Calculated properties

Calculations on the (11-2) face of SrCoRuO5 (space group C2/c) with r²SCAN yield an adsorption energy for H2O bound to a cationic metal or metalloid centre of -0.79 eV, an adsorption energy for NH3 bound to a cationic metal or metalloid centre of -1.16 eV and a ΔΔE_ads(H2O − NH3) at a metal/metalloid ion site of 0.37 eV.
Calculations on the (001) face of orthorhombic barium orthosilicate with r²SCAN yield an adsorption energy for H2O bound to a cationic metal or metalloid centre of -0.99 eV, an adsorption energy for NH3 bound to a cationic metal or metalloid centre of -0.62 eV and a ΔΔE_ads(H2O − NH3) at a metal/metalloid ion site of -0.37 eV.
Calculations on the (0001) surface of Sc4Zr3O12 (space group R-3) with r²SCAN yield an adsorption energy for H2O bound to a cationic metal or metalloid centre of -0.74 eV, an adsorption energy for CO bound to a cationic metal or metalloid centre of -0.31 eV and a ΔΔE_ads(CO − H2O) at a metal/metalloid ion site of 0.44 eV.
With r²SCAN+U, we obtain for the (001) surface of MgMo2O7 (space group P21/c) an adsorption energy for H2O bound to a cationic metal or metalloid centre of -0.71 eV, an adsorption energy for CO bound to a cationic metal or metalloid centre of -0.31 eV and a ΔΔE_ads(CO − H2O) at a metal/metalloid ion site of 0.40 eV.
With r²SCAN, we obtain for the (100) face of Sr5Mn5O13 (space group P4/m) (on: cation) (remark: with the H2O split) an adsorption energy for H2O bound to a cationic metal or metalloid centre of -1.48 eV.
Calculations on the (0001) surface of Sc3RhO6 (space group R-3) with r²SCAN (remark: with the H2O split) yield an adsorption energy for H2O bound to a cationic metal or metalloid centre of -2.13 eV and a ΔΔE_ads(CO − H2O) at a metal/metalloid ion site of -0.19 eV.
Calculations on the (010) surface of Fe2WO6 (space group Pbcn) with r²SCAN+U yield an adsorption energy for H2O bound to a cationic metal or metalloid centre of -1.07 eV, an adsorption energy for CO bound to a cationic metal or metalloid centre of -0.42 eV and a ΔΔE_ads(CO − H2O) at a metal/metalloid ion site of 0.65 eV.
Calculations on the (01-12) face of trigonal Na4Ti5O12 with r²SCAN yield an adsorption energy for H2O bound to a cationic metal or metalloid centre of -0.86 eV, an adsorption energy for CO bound to a cationic metal or metalloid centre of -0.20 eV and a ΔΔE_ads(CO − H2O) at a metal/metalloid ion site of 0.65 eV.
Calculations on the (001) surface of Y2Ge2O7 (space group P-1) with r²SCAN yield an adsorption energy for H2O bound to a cationic metal or metalloid centre of -1.14 eV, an adsorption energy for NH3 bound to a cationic metal or metalloid centre of -1.15 eV and a ΔΔE_ads(H2O − NH3) at a metal/metalloid ion site of 0.01 eV.
Calculations on the (01-1) face of aluminum vanadate (space group P-1) with r²SCAN+U yield an adsorption energy for H2O bound to a cationic metal or metalloid centre of -1.63 eV, an adsorption energy for NH3 bound to a cationic metal or metalloid centre of -1.74 eV and a ΔΔE_ads(H2O − NH3) at a metal/metalloid ion site of 0.11 eV.
Calculations on the (110) face of pyrochlore Lu2Ru2O7 with r²SCAN yield an adsorption energy for H2O bound to a cationic metal or metalloid centre of -1.47 eV, an adsorption energy for NH3 bound to a cationic metal or metalloid centre of -1.67 eV and a ΔΔE_ads(H2O − NH3) at a metal/metalloid ion site of 0.19 eV.
With r²SCAN+U, we obtain for the (011) surface of Mn3(PO4)2 (space group P21/c) an adsorption energy for H2O bound to a cationic metal or metalloid centre of -1.14 eV, an adsorption energy for CO bound to a cationic metal or metalloid centre of -0.53 eV and a ΔΔE_ads(CO − H2O) at a metal/metalloid ion site of 0.61 eV.